DFT results

LDA run on Bi4Rh (space group P4/nbm), (110) face, thickness t = 13.3 Å (remark: doubtful: it includes the strain energy of another functional's geometry) finished: E_surf = 0.77 J m⁻²
r²SCAN run on InKO2 (space group P6_3/mmc), (11-20) face, thickness t = 5.0 Å finished: E_surf = 1.00 J m⁻²
HSE06 run on AgLaY4 (space group P4/mmm), (110) face, thickness t = 10.1 Å (remark: doubtful: it includes the strain energy of another functional's geometry) finished: E_surf = 0.84 J m⁻²
LDA run on Cl4Cs2I2Te (space group I4/mmm), (101) face, thickness t = 6.3 Å (remark: doubtful: it includes the strain energy of another functional's geometry) finished: E_surf = 0.09 J m⁻²
PET-OMat-S (machine-learned potential) run on B6Yb (space group Pm-3m), (110) face, thickness t = 14.5 Å finished: E_surf = 2.33 J m⁻²
r²SCAN run on Au2MgSc (space group Fm-3m), (110) face, thickness t = 11.7 Å finished: E_surf = 1.14 J m⁻²
PET-OMat-S (machine-learned potential) run on Co2GeNSr (space group Cmcm), (100) face, thickness t = 3.9 Å finished: E_surf = 1.09 J m⁻²
SOGGA run on Ba2Ca3Sr2 (space group P-1), (010) face, thickness t = 17.0 Å (remark: doubtful: it includes the strain energy of another functional's geometry) finished: E_surf = 0.48 J m⁻²
PBEsol run on Y6Al2N (space group Fm-3m), (111) surface, 16.4 Å film finished: E_surf = 1.16 J m⁻²
MS1 run on AuMgSr (space group Pnma), (001) face, thickness t = 13.4 Å (remark: doubtful: it includes the strain energy of another functional's geometry) finished: E_surf = 0.69 J m⁻²
SevenNet-0 (machine-learned potential) run on Ru3GaAl2 (space group Cmmm), (010) surface, 19.0 Å film finished: E_surf = 2.41 J m⁻²
MS-B86bl run on Al2InPSb2 (space group P3m1), (11-20) face, thickness t = 6.4 Å (remark: doubtful: it includes the strain energy of another functional's geometry) finished: E_surf = 0.45 J m⁻²
LDA run on Ba2BiCu3O6 (space group P4/mmm), (101) face, thickness t = 11.0 Å (remark: doubtful: it includes the strain energy of another functional's geometry) finished: E_surf = 0.86 J m⁻²
MACE-MPA-0 (machine-learned potential) run on Au4GeSr5 (space group P4/mmm), (101) face, thickness t = 11.0 Å finished: E_surf = 0.62 J m⁻²
HSE12s run on Co2Fe3NiPt4 (space group Pmm2), (110) face, thickness t = 6.4 Å (remark: doubtful: it includes the strain energy of another functional's geometry) finished: E_surf = 1.59 J m⁻²
HSE06 run on Al2CS (space group I-42d), (110) face, thickness t = 10.6 Å finished: E_surf = 1.59 J m⁻²
r2SCAN+SOC run on AlB2-type Si2Y, (10-11) face, thickness t = 13.1 Å (remark: doubtful: it includes the strain energy of another functional's geometry) finished: E_surf = 0.63 J m⁻²
LDA run on InPd4Sc2Y (space group R-3m), (10-10) face, thickness t = 4.0 Å (remark: doubtful: it includes the strain energy of another functional's geometry) finished: E_surf = 1.63 J m⁻²
r²SCAN run on ScHfIr2 (space group P4/mmm), (110) surface, 4.4 Å film finished: E_surf = 1.85 J m⁻²
PBEsol run on Au3Sb2 (space group Pbam), (010) surface, 4.2 Å film finished: E_surf = 0.41 J m⁻²
r²SCAN run on KAg3Te2 (space group C2/m), (110) surface, 8.6 Å film finished: E_surf = 0.28 J m⁻²
r2SCAN+SOC run on AuMg2Y (space group Cmcm), (001) face, thickness t = 12.0 Å (remark: doubtful: it includes the strain energy of another functional's geometry) finished: E_surf = 1.04 J m⁻²
HSE06 run on Ag2GeSr2 (space group C2/c), (010) face, thickness t = 11.9 Å (remark: doubtful: it includes the strain energy of another functional's geometry) finished: E_surf = 0.67 J m⁻²
r²SCAN run on AlCl6Fr2Na (space group Fm-3m), (110) face, thickness t = 14.6 Å finished: E_surf = 0.25 J m⁻²